Relaxed structures from a DFT study of Al(N(CH3)2)(hfac) adsorbed on Al/Cu-terminated η2-CuAl(001) (axes b < c < a)

They can include metastable forms and reference structures, such as a clean host or a free molecule. Learned potentials proposed many of the starting structures, and made any amorphous part.

A slab (Al73C7Cu66F6H7NO2), relaxed in rev-vdW-DF2 with the first 96 atoms held:
162
Lattice="12.7364 0 0 -3.9308 11.6078 0 0 0 30" pbc="T T F"
Al 2.988 1.012 6
Al 9.356 1.012 6
Cu 0.957 2.48 6.026
Cu 7.325 2.48 6.026
Al 1.677 4.881 6
Al 8.045 4.881 6
Cu -0.354 6.35 6.026
Cu 6.015 6.35 6.026
Al 0.367 8.75 6
Al 6.735 8.75 6
Cu -1.664 10.219 6.026
Cu 4.704 10.219 6.026
Al 0.236 0.08 6.053
Al 6.604 0.08 6.053
Al -1.074 3.949 6.053
Al 5.294 3.949 6.053
Al -2.385 7.819 6.053
Al 3.984 7.819 6.053
Cu 3.058 3.192 7.314
Cu 9.426 3.192 7.314
Cu 1.748 7.061 7.314
Cu 8.116 7.061 7.314
Cu 0.438 10.931 7.314
Cu 6.806 10.931 7.314
Cu 5.284 1.789 7.399
Cu 11.652 1.789 7.399
Cu 3.973 5.659 7.399
Cu 10.341 5.659 7.399
Cu 2.663 9.528 7.399
Cu 9.031 9.528 7.399
Al 0.909 2.464 8.638
Al 7.277 2.464 8.638
Al -0.401 6.334 8.638
Al 5.967 6.334 8.638
Al -1.711 10.203 8.638
Al 4.657 10.203 8.638
Al 3.487 1.181 8.86
Al 9.855 1.181 8.86
Al 2.177 5.05 8.86
Al 8.545 5.05 8.86
Al 0.866 8.919 8.86
Al 7.235 8.919 8.86
Al 4.754 3.767 9.083
Al 11.123 3.767 9.083
Al 3.444 7.636 9.083
Al 9.812 7.636 9.083
Al 2.134 11.505 9.083
Al 8.502 11.505 9.083
Cu 1.69 0.572 10.321
Cu 8.059 0.572 10.321
Cu 0.38 4.442 10.321
Cu 6.748 4.442 10.321
Cu -0.93 8.311 10.321
Cu 5.438 8.311 10.321
Cu 2.605 3.039 10.406
Cu 8.974 3.039 10.406
Cu 1.295 6.908 10.406
Cu 7.663 6.908 10.406
Cu -0.015 10.777 10.406
Cu 6.353 10.777 10.406
Al 3.986 1.35 11.72
Al 10.354 1.35 11.72
Al 0.37 2.282 11.668
Al 6.738 2.282 11.668
Cu 4.707 3.75 11.694
Cu 11.075 3.75 11.694
Al 2.676 5.219 11.72
Al 9.044 5.219 11.72
Al -0.941 6.151 11.668
Al 5.427 6.151 11.668
Cu 3.397 7.62 11.694
Cu 9.765 7.62 11.694
Al 1.366 9.088 11.72
Al 7.734 9.088 11.72
Al -2.251 10.02 11.668
Al 4.117 10.02 11.668
Cu 2.086 11.489 11.694
Cu 8.455 11.489 11.694
Cu 1.75 0.593 12.982
Cu 8.119 0.593 12.982
Cu 0.44 4.462 12.982
Cu 6.808 4.462 12.982
Cu -0.87 8.331 12.982
Cu 5.498 8.331 12.982
Cu 2.666 3.059 13.067
Cu 9.034 3.059 13.067
Cu 1.355 6.928 13.067
Cu 7.723 6.928 13.067
Cu 0.045 10.798 13.067
Cu 6.413 10.798 13.067
Al 4.659 3.734 14.305
Al 11.028 3.734 14.305
Al 3.349 7.604 14.305
Al 9.717 7.604 14.305
Al 2.039 11.473 14.305
Al 8.407 11.473 14.305
Al 7.225 2.439 14.548
Al -0.488 6.332 14.547
Al 5.903 6.305 14.512
Al 4.602 10.186 14.543
Al 0.93 2.45 14.623
Al -1.794 10.186 14.554
Al 9.796 1.162 14.715
Al 2.163 5.058 14.695
Al 0.807 8.914 14.741
Al 3.429 1.121 14.799
Al 8.511 5.042 14.779
Al 7.183 8.9 14.767
Cu 11.791 1.824 15.997
Cu -0.048 4.318 16.042
Cu 5.414 1.863 16.081
Cu 4.166 5.7 16.061
Cu 4.982 8.137 16.147
Cu 9.194 9.539 16.115
Cu 2.815 9.592 16.057
Cu 7.551 0.4 16.162
Cu 1.176 0.456 16.244
Cu 6.321 4.269 16.152
Cu 10.525 5.723 16.216
Cu -1.413 8.139 16.216
Al 2.706 7.378 17.125
Al 7.723 11.226 17.112
Cu 9.664 1.047 17.183
Al 3.96 3.511 17.171
Cu 2.051 4.971 17.161
Al 6.496 6.469 17.221
Cu 0.721 8.926 17.218
Al 1.334 11.294 17.151
Cu 3.224 1.209 17.336
Al 7.726 2.58 17.317
Al 10.451 3.349 17.292
Cu 8.46 4.919 17.3
Al 0.146 6.521 17.324
Cu 7.065 8.859 17.282
Al 5.046 10.303 17.326
Al -1.293 10.38 17.299
Al 9.09 7.454 17.536
Al 1.006 2.67 17.648
Al 10.636 5.552 18.766
O 11.188 3.778 19.007
O -0.408 6.212 19.153
C -0.252 3.23 19.42
N 9.631 7.035 19.496
H -1.512 8.45 19.588
F 11.437 1.097 19.804
H 7.94 5.799 19.913
C 0.463 5.56 20.018
C 0.557 4.225 20.136
F 1.828 7.511 20.206
C -2.397 8.155 20.165
H 9.661 9.023 20.248
C 8.457 6.674 20.333
C -0.536 2.072 20.364
H 7.741 7.513 20.376
F 0.63 1.49 20.761
H 1.299 3.84 20.838
C 1.23 6.504 20.902
H -2.072 7.866 21.177
H 8.785 6.436 21.359
F 11.543 2.451 21.499
F 2.192 5.872 21.608
F 0.4 7.114 21.799

A slab (Al73C7Cu66F6H7NO2), relaxed in rev-vdW-DF2 with the first 96 atoms held:
162
Lattice="12.7364 0 0 -3.9308 11.6078 0 0 0 30" pbc="T T F"
Al 2.988 1.012 6
Al 9.356 1.012 6
Cu 0.957 2.48 6.026
Cu 7.325 2.48 6.026
Al 1.677 4.881 6
Al 8.045 4.881 6
Cu -0.354 6.35 6.026
Cu 6.015 6.35 6.026
Al 0.367 8.75 6
Al 6.735 8.75 6
Cu -1.664 10.219 6.026
Cu 4.704 10.219 6.026
Al 0.236 0.08 6.053
Al 6.604 0.08 6.053
Al -1.074 3.949 6.053
Al 5.294 3.949 6.053
Al -2.385 7.819 6.053
Al 3.984 7.819 6.053
Cu 3.058 3.192 7.314
Cu 9.426 3.192 7.314
Cu 1.748 7.061 7.314
Cu 8.116 7.061 7.314
Cu 0.438 10.931 7.314
Cu 6.806 10.931 7.314
Cu 5.284 1.789 7.399
Cu 11.652 1.789 7.399
Cu 3.973 5.659 7.399
Cu 10.341 5.659 7.399
Cu 2.663 9.528 7.399
Cu 9.031 9.528 7.399
Al 0.909 2.464 8.638
Al 7.277 2.464 8.638
Al -0.401 6.334 8.638
Al 5.967 6.334 8.638
Al -1.711 10.203 8.638
Al 4.657 10.203 8.638
Al 3.487 1.181 8.86
Al 9.855 1.181 8.86
Al 2.177 5.05 8.86
Al 8.545 5.05 8.86
Al 0.866 8.919 8.86
Al 7.235 8.919 8.86
Al 4.754 3.767 9.083
Al 11.123 3.767 9.083
Al 3.444 7.636 9.083
Al 9.812 7.636 9.083
Al 2.134 11.505 9.083
Al 8.502 11.505 9.083
Cu 1.69 0.572 10.321
Cu 8.059 0.572 10.321
Cu 0.38 4.442 10.321
Cu 6.748 4.442 10.321
Cu -0.93 8.311 10.321
Cu 5.438 8.311 10.321
Cu 2.605 3.039 10.406
Cu 8.974 3.039 10.406
Cu 1.295 6.908 10.406
Cu 7.663 6.908 10.406
Cu -0.015 10.777 10.406
Cu 6.353 10.777 10.406
Al 3.986 1.35 11.72
Al 10.354 1.35 11.72
Al 0.37 2.282 11.668
Al 6.738 2.282 11.668
Cu 4.707 3.75 11.694
Cu 11.075 3.75 11.694
Al 2.676 5.219 11.72
Al 9.044 5.219 11.72
Al -0.941 6.151 11.668
Al 5.427 6.151 11.668
Cu 3.397 7.62 11.694
Cu 9.765 7.62 11.694
Al 1.366 9.088 11.72
Al 7.734 9.088 11.72
Al -2.251 10.02 11.668
Al 4.117 10.02 11.668
Cu 2.086 11.489 11.694
Cu 8.455 11.489 11.694
Cu 1.75 0.593 12.982
Cu 8.119 0.593 12.982
Cu 0.44 4.462 12.982
Cu 6.808 4.462 12.982
Cu -0.87 8.331 12.982
Cu 5.498 8.331 12.982
Cu 2.666 3.059 13.067
Cu 9.034 3.059 13.067
Cu 1.355 6.928 13.067
Cu 7.723 6.928 13.067
Cu 0.045 10.798 13.067
Cu 6.413 10.798 13.067
Al 4.659 3.734 14.305
Al 11.028 3.734 14.305
Al 3.349 7.604 14.305
Al 9.717 7.604 14.305
Al 2.039 11.473 14.305
Al 8.407 11.473 14.305
Al -0.491 6.324 14.526
Al 5.929 6.309 14.54
Al 4.585 10.182 14.522
Al 0.877 2.41 14.57
Al 7.22 2.443 14.553
Al -1.748 10.213 14.61
Al 9.8 1.166 14.713
Al 2.147 5.064 14.71
Al 7.192 8.916 14.742
Al 3.425 1.171 14.776
Al 8.501 5.028 14.805
Al 0.82 8.868 14.762
Cu 11.784 1.821 16.007
Cu 5.412 1.863 16.079
Cu -0.036 4.305 16.051
Cu 4.16 5.72 16.051
Cu 4.98 8.141 16.138
Cu 2.811 9.597 16.063
Cu 9.19 9.597 16.118
Cu 7.551 0.422 16.169
Cu 6.325 4.27 16.182
Cu 10.546 5.634 16.15
Cu -1.404 8.171 16.187
Cu 1.19 0.404 16.285
Al 9.073 7.341 17.128
Al 1.294 11.259 17.119
Cu 9.684 1.142 17.176
Al 4.003 3.546 17.187
Cu 2.066 5.082 17.192
Al 2.729 7.421 17.167
Cu 7.076 8.808 17.218
Al 5.094 10.347 17.238
Cu 3.263 1.2 17.309
Al 7.78 2.616 17.308
Al 6.438 6.436 17.309
Al 0.047 6.489 17.258
Cu 0.726 8.869 17.276
Al 7.683 11.223 17.276
Al 1.302 2.789 17.384
Cu 8.504 4.927 17.352
Al 10.736 3.454 17.608
Al -1.282 10.277 17.566
Al 1.084 0.56 18.815
O 0.508 2.335 19.05
O 8.194 11.497 19.145
C -0.812 2.876 19.422
H 9.283 9.241 19.547
N -1.855 10.651 19.511
H 3.784 0.248 19.941
F 0.235 4.993 19.892
C 11.237 0.528 19.999
C 11.111 1.861 20.11
C -2.572 9.514 20.142
H -1.897 8.642 20.204
F 6.032 10.128 20.239
C -0.562 4.015 20.398
H 0.031 10.131 20.377
C -0.673 10.981 20.351
H 10.354 2.231 20.803
F 10.996 4.601 20.753
C 6.571 11.186 20.904
H -2.904 9.774 21.159
H -0.994 11.207 21.382
F 9.503 0.186 21.579
F 0.04 3.611 21.555
F 7.421 10.647 21.831

A slab (Al73C7Cu66F6H7NO2), relaxed in rev-vdW-DF2 with the first 96 atoms held:
162
Lattice="12.7364 0 0 -3.9308 11.6078 0 0 0 30" pbc="T T F"
Al 2.988 1.012 6
Al 9.356 1.012 6
Cu 0.957 2.48 6.026
Cu 7.325 2.48 6.026
Al 1.677 4.881 6
Al 8.045 4.881 6
Cu -0.354 6.35 6.026
Cu 6.015 6.35 6.026
Al 0.367 8.75 6
Al 6.735 8.75 6
Cu -1.664 10.219 6.026
Cu 4.704 10.219 6.026
Al 0.236 0.08 6.053
Al 6.604 0.08 6.053
Al -1.074 3.949 6.053
Al 5.294 3.949 6.053
Al -2.385 7.819 6.053
Al 3.984 7.819 6.053
Cu 3.058 3.192 7.314
Cu 9.426 3.192 7.314
Cu 1.748 7.061 7.314
Cu 8.116 7.061 7.314
Cu 0.438 10.931 7.314
Cu 6.806 10.931 7.314
Cu 5.284 1.789 7.399
Cu 11.652 1.789 7.399
Cu 3.973 5.659 7.399
Cu 10.341 5.659 7.399
Cu 2.663 9.528 7.399
Cu 9.031 9.528 7.399
Al 0.909 2.464 8.638
Al 7.277 2.464 8.638
Al -0.401 6.334 8.638
Al 5.967 6.334 8.638
Al -1.711 10.203 8.638
Al 4.657 10.203 8.638
Al 3.487 1.181 8.86
Al 9.855 1.181 8.86
Al 2.177 5.05 8.86
Al 8.545 5.05 8.86
Al 0.866 8.919 8.86
Al 7.235 8.919 8.86
Al 4.754 3.767 9.083
Al 11.123 3.767 9.083
Al 3.444 7.636 9.083
Al 9.812 7.636 9.083
Al 2.134 11.505 9.083
Al 8.502 11.505 9.083
Cu 1.69 0.572 10.321
Cu 8.059 0.572 10.321
Cu 0.38 4.442 10.321
Cu 6.748 4.442 10.321
Cu -0.93 8.311 10.321
Cu 5.438 8.311 10.321
Cu 2.605 3.039 10.406
Cu 8.974 3.039 10.406
Cu 1.295 6.908 10.406
Cu 7.663 6.908 10.406
Cu -0.015 10.777 10.406
Cu 6.353 10.777 10.406
Al 3.986 1.35 11.72
Al 10.354 1.35 11.72
Al 0.37 2.282 11.668
Al 6.738 2.282 11.668
Cu 4.707 3.75 11.694
Cu 11.075 3.75 11.694
Al 2.676 5.219 11.72
Al 9.044 5.219 11.72
Al -0.941 6.151 11.668
Al 5.427 6.151 11.668
Cu 3.397 7.62 11.694
Cu 9.765 7.62 11.694
Al 1.366 9.088 11.72
Al 7.734 9.088 11.72
Al -2.251 10.02 11.668
Al 4.117 10.02 11.668
Cu 2.086 11.489 11.694
Cu 8.455 11.489 11.694
Cu 1.75 0.593 12.982
Cu 8.119 0.593 12.982
Cu 0.44 4.462 12.982
Cu 6.808 4.462 12.982
Cu -0.87 8.331 12.982
Cu 5.498 8.331 12.982
Cu 2.666 3.059 13.067
Cu 9.034 3.059 13.067
Cu 1.355 6.928 13.067
Cu 7.723 6.928 13.067
Cu 0.045 10.798 13.067
Cu 6.413 10.798 13.067
Al 4.659 3.734 14.305
Al 11.028 3.734 14.305
Al 3.349 7.604 14.305
Al 9.717 7.604 14.305
Al 2.039 11.473 14.305
Al 8.407 11.473 14.305
Al 0.812 2.416 14.514
Al 7.242 2.448 14.537
Al -0.478 6.327 14.51
Al 5.906 6.316 14.543
Al -1.782 10.181 14.534
Al 4.597 10.18 14.522
Al 3.448 1.158 14.726
Al 8.496 5.043 14.733
Al 9.834 1.159 14.761
Al 0.808 8.896 14.78
Al 7.179 8.9 14.767
Al 2.102 5.034 14.856
Cu 5.487 1.821 16.046
Cu 7.637 0.422 16.142
Cu -0.05 4.295 16.082
Cu 6.281 4.284 16.146
Cu 4.123 5.718 16.087
Cu 10.501 5.715 16.065
Cu -1.395 8.168 16.147
Cu 2.834 9.573 16.066
Cu 9.173 9.611 16.094
Cu 1.224 0.402 16.172
Cu 11.841 1.853 16.215
Cu 4.982 8.165 16.152
Al 4.071 3.504 17.135
Al 9.05 7.391 17.128
Cu 3.421 1.085 17.19
Al 1.536 2.628 17.18
Cu 8.348 5.035 17.215
Al 2.711 7.384 17.188
Al 5.176 10.39 17.241
Al 1.445 11.232 17.175
Cu 9.73 1.179 17.265
Al 7.737 2.629 17.298
Al 10.352 3.648 17.347
Al 0.008 6.475 17.265
Al 6.356 6.481 17.33
Cu 0.729 8.85 17.301
Cu 7.083 8.853 17.289
Al -1.242 10.351 17.278
Cu 2.044 5.013 17.504
Al 7.864 11.19 17.529
Al 12.04 2.029 18.702
O 0.974 2.709 18.993
O 11.109 3.535 19.192
C 1.371 4.075 19.35
H 1.476 0.138 19.528
N 12.087 0.28 19.463
H 10 0.312 19.914
F 3.584 3.268 19.894
C -1.044 4.6 19.875
C 0.284 4.85 19.933
F 9.612 5.775 20.002
C -3.327 11.458 20.131
H -3.328 10.361 20.259
C 7.01 11.548 20.347
C 2.496 3.954 20.362
H 0.588 5.714 20.528
H 6.928 10.454 20.463
C 10.702 5.36 20.71
F 2.934 5.175 20.755
H 0.699 0.322 21.123
H 11.08 0.394 21.343
F -1.486 6.458 21.279
F 2.118 3.283 21.495
F 10.216 4.576 21.714

A slab (Al73C7Cu66F6H7NO2), relaxed in rev-vdW-DF2 with the first 96 atoms held:
162
Lattice="12.7364 0 0 -3.9308 11.6078 0 0 0 30" pbc="T T F"
Al 2.988 1.012 6
Al 9.356 1.012 6
Cu 0.957 2.48 6.026
Cu 7.325 2.48 6.026
Al 1.677 4.881 6
Al 8.045 4.881 6
Cu -0.354 6.35 6.026
Cu 6.015 6.35 6.026
Al 0.367 8.75 6
Al 6.735 8.75 6
Cu -1.664 10.219 6.026
Cu 4.704 10.219 6.026
Al 0.236 0.08 6.053
Al 6.604 0.08 6.053
Al -1.074 3.949 6.053
Al 5.294 3.949 6.053
Al -2.385 7.819 6.053
Al 3.984 7.819 6.053
Cu 3.058 3.192 7.314
Cu 9.426 3.192 7.314
Cu 1.748 7.061 7.314
Cu 8.116 7.061 7.314
Cu 0.438 10.931 7.314
Cu 6.806 10.931 7.314
Cu 5.284 1.789 7.399
Cu 11.652 1.789 7.399
Cu 3.973 5.659 7.399
Cu 10.341 5.659 7.399
Cu 2.663 9.528 7.399
Cu 9.031 9.528 7.399
Al 0.909 2.464 8.638
Al 7.277 2.464 8.638
Al -0.401 6.334 8.638
Al 5.967 6.334 8.638
Al -1.711 10.203 8.638
Al 4.657 10.203 8.638
Al 3.487 1.181 8.86
Al 9.855 1.181 8.86
Al 2.177 5.05 8.86
Al 8.545 5.05 8.86
Al 0.866 8.919 8.86
Al 7.235 8.919 8.86
Al 4.754 3.767 9.083
Al 11.123 3.767 9.083
Al 3.444 7.636 9.083
Al 9.812 7.636 9.083
Al 2.134 11.505 9.083
Al 8.502 11.505 9.083
Cu 1.69 0.572 10.321
Cu 8.059 0.572 10.321
Cu 0.38 4.442 10.321
Cu 6.748 4.442 10.321
Cu -0.93 8.311 10.321
Cu 5.438 8.311 10.321
Cu 2.605 3.039 10.406
Cu 8.974 3.039 10.406
Cu 1.295 6.908 10.406
Cu 7.663 6.908 10.406
Cu -0.015 10.777 10.406
Cu 6.353 10.777 10.406
Al 3.986 1.35 11.72
Al 10.354 1.35 11.72
Al 0.37 2.282 11.668
Al 6.738 2.282 11.668
Cu 4.707 3.75 11.694
Cu 11.075 3.75 11.694
Al 2.676 5.219 11.72
Al 9.044 5.219 11.72
Al -0.941 6.151 11.668
Al 5.427 6.151 11.668
Cu 3.397 7.62 11.694
Cu 9.765 7.62 11.694
Al 1.366 9.088 11.72
Al 7.734 9.088 11.72
Al -2.251 10.02 11.668
Al 4.117 10.02 11.668
Cu 2.086 11.489 11.694
Cu 8.455 11.489 11.694
Cu 1.75 0.593 12.982
Cu 8.119 0.593 12.982
Cu 0.44 4.462 12.982
Cu 6.808 4.462 12.982
Cu -0.87 8.331 12.982
Cu 5.498 8.331 12.982
Cu 2.666 3.059 13.067
Cu 9.034 3.059 13.067
Cu 1.355 6.928 13.067
Cu 7.723 6.928 13.067
Cu 0.045 10.798 13.067
Cu 6.413 10.798 13.067
Al 4.659 3.734 14.305
Al 11.028 3.734 14.305
Al 3.349 7.604 14.305
Al 9.717 7.604 14.305
Al 2.039 11.473 14.305
Al 8.407 11.473 14.305
Al 0.844 2.444 14.545
Al 7.222 2.443 14.547
Al 5.947 6.288 14.546
Al -1.773 10.168 14.539
Al 4.592 10.219 14.54
Al -0.479 6.319 14.571
Al 7.236 8.929 14.675
Al 3.425 1.158 14.774
Al 9.795 1.173 14.773
Al 2.116 5.036 14.753
Al 8.514 5.015 14.755
Al 0.813 8.897 14.793
Cu 4.121 5.735 16.034
Cu 5.027 8.168 15.96
Cu 5.446 1.828 16.067
Cu 11.803 1.851 16.085
Cu 10.455 5.777 16.148
Cu 2.863 9.525 16.107
Cu 9.23 9.538 16.082
Cu 1.231 0.406 16.181
Cu 7.603 0.396 16.188
Cu -0.098 4.302 16.184
Cu 6.264 4.285 16.164
Cu -1.383 8.138 16.243
Al 4.018 3.523 17.143
Al 10.313 3.533 17.122
Cu 7.077 8.895 17.09
Al 7.732 11.228 17.139
Cu 8.311 5.063 17.245
Al 1.426 11.233 17.17
Cu 3.354 1.127 17.291
Cu 9.694 1.111 17.287
Al 1.359 2.626 17.3
Al 7.693 2.621 17.316
Cu 2.06 5.021 17.251
Al 0.143 6.503 17.309
Cu 0.818 8.832 17.318
Al -1.209 10.342 17.28
Al 6.204 6.463 17.411
Al 5.052 10.272 17.382
Al 3.039 7.414 17.572
Al 9.074 7.431 17.565
O 5.637 7.024 19.152
Al 7.058 8.235 19.33
C 4.254 7.532 19.357
N 8.892 7.653 19.613
H -3.229 9.692 19.657
C 4.205 8.958 19.836
H 3.207 9.402 19.843
H 8.523 5.588 19.969
F 3.714 5.321 20.112
H -1.966 8.523 20.141
C 9.694 8.755 20.205
H 10.191 6.115 20.326
C 9.128 6.408 20.384
C 3.689 6.636 20.455
C 5.187 9.651 20.485
O 6.455 9.277 20.631
F 9.719 0.341 20.678
F 2.393 6.961 20.719
F 3.66 11.466 20.834
C 4.907 11.011 21.11
H 9.428 8.912 21.263
H 8.861 6.549 21.445
F 4.37 6.734 21.631
F 5.028 10.942 22.457
